- low-density a-InGaZnO4 model with ρ = 5.53 g·cm⁻³, O atom (of a hydroxyl; neighbours Ga at 1.94 Å (which has 4 O), Zn at 2.08 Å (4 O), Zn at 2.11 Å (4 O); H at 0.986 Å; 0.99 Å from the defect) at interstitial H (charge +1; as a hydroxyl; nearest metals Zn at 2.5 Å, Ga at 2.5 Å, Zn at 2.5 Å, Ga at 2.7 Å and Zn at 3.0 Å), smeared by 1 eV, energy axis anchored to the peak position measured for ZnO: LAK with a full core hole on r2SCAN geometries (remark: such values missed their lab check; a learned potential made the glass) onset of the O K-edge absorption (where the cross-section reaches 0.25 Mb) 534.45 eV, centroid of the O K-edge absorption (over 528 to 548 eV) 539.30 eV, peak energy of the O K-edge absorption (the only peak) 537.2 eV
- zincblende BN, Ge at an interstitial site (Ge_i), at the global minimum of its migration energy profile: HSE06 (remark: a rival form or path lies close; not checked against measurements) relaxation volume (charge +2, Fermi level at the valence band top) 20.7 Å³, relaxation volume (charge +2, Fermi level at the conduction band bottom) 21.8 Å³
- NH2O⁻-mediated Ge–Si bond scission in the SiGe model cluster GeH(SiH3)2-SiH3 in water, 3 additional explicit waters, etchant concentration 1 mol/L, direct mechanism with no adduct formation, alternative to the lowest-energy path located: LC-ωPBE-D3(BJ)/SMD//B3LYP-D4 (remark: this method missed its lab check; ωB97M-V's barriers for Ge and SiGe are far above those from measured etch rates) Gibbs energy barrier at 25 °C (largest rise from the reactants or any minimum reached first) 147.6 kJ/mol
- the reaction Co(CO)2* → Co(CO)* + CO* on Co(0001): harmonic transition-state theory on rev-vdW-DF2 (remark: this method missed its lab check on barriers; a ligand is bound by another atom than usual) log10 of the backward rate constant in s⁻¹ (300 °C, per site at unit coverages) 11.6
- dissociation of adsorbed AlH(CH3)Cl into AlH(CH3)* and Cl* on Al-terminated Ni2Al3(10-11): rev-vdW-DF2 (remark: this method missed its lab check; an earlier saddle may be higher) activation barrier from the adsorbed reactant 0.24 eV, energy of the transition state relative to the gas-phase reactant -2.06 eV
- rhombohedral LaAlO3, Ti atom occupying an Al lattice site (Ti_Al): DD-RSH-CAM (remark: this method missed its lab check on levels) zero phonon line (hole capture at charge 0) 4.55 eV, relaxation energy (hole capture at charge 0) 1.14 eV, mean phonon energy (hole capture at charge 0) 87 meV, lower bound on the Huang Rhys factor (hole capture at charge 0) 13.1, classical barrier to nonradiative capture (hole capture at charge 0) 2.54 eV, emission peak if radiative (hole capture at charge 0) 3.41 eV
- F-decorated O vacancy near the interface of amorphous Al2O3 on amorphous SiO2, 2.1 Å deep in a-Al2O3, measured from interface 1: TASK (remark: one site in one model; shallow levels aren't counted; includes a wider rearrangement of the stack) stable charge with the Fermi level at the VBM of amorphous Al2O3 1 e, stable charge with the Fermi level at the CBM of amorphous Al2O3 -1 e
- isolated Zn adatom on Al(110): transition-state theory on RPBE with r2SCAN+rVV10's prefactor (remark: the same calculation in r2SCAN+rVV10 missed its lab check on barriers; the prefactor is assumed, and may be tenfold off) rate per path of exchange with a surface atom (25 °C) 1.7e+06 s⁻¹, rate per path of exchange with a surface atom (100 °C) 3.1e+07 s⁻¹, rate per path of exchange with a surface atom (250 °C) 8.7e+08 s⁻¹, rate per path of exchange with a surface atom (400 °C) 5.5e+09 s⁻¹
- monoclinic ZrO2 [P21/c], Si atom occupying a Zr lattice site paired with a Si atom occupying a Zr lattice site (Si_Zr–Si_Zr), C1-symmetric defect with net charge +1: r2SCAN mean distance from Si to 4 O neighbours (for the defect's Si with the shorter distance to its nearest O, 72-site cell, one k-point) 1.650 Å, mean distance from Si to 3 O neighbours (for the defect's Si with the longer distance to its nearest O, 72-site cell, one k-point) 1.791 Å, net spin moment 1 μB
- reaction Ir(C2H4)2(Cp)* → Ir(C2H4)2* + (Cp)* on Ir(111) precovered with 5.6 CO per nm², lateral cell area: 1.61 nm²: r2SCAN+rVV10//rev-vdW-DF2 (remark: the same calculation in rev-vdW-DF2 missed its lab check on clean surfaces' barriers; DFT didn't follow the whole path) activation barrier from the adsorbed reactant 0.58 eV
- amorphous gallium zinc oxide with an atomic Ga:Zn ratio of 1:2, Ga atom (bonded to 4 O; 2.44 Å from the defect) at an O vacancy with one H 2.1 Å away (charge +1; as H on metal; the missing O was bonded to 3 Ga; the metals nearest to the vacant site are Ga at 1.9 Å, Ga at 2.2 Å, Ga at 2.4 Å, Zn at 2.6 Å and Zn at 2.7 Å): HSE06 on r2SCAN geometries (remark: such values missed their lab check; a learned potential made the glass; the sign means little, as η is near 1) quadrupole coupling C_Q of ⁷¹Ga 28.5 MHz
- near-interface oxygen vacancy in a-La2O3/a-SiO2, 6.1 Å from interface 1 in a-La2O3, coordinated by 4 La: r2SCAN (remark: one site in one model; a metastable level in HSE06; the glass itself may hold the carrier; includes a wider rearrangement of the stack; not converged with the cell's size; the same calculation in HSE06 missed its lab check) transition level above valence band of amorphous La2O3 (+1/-1) 3.20 eV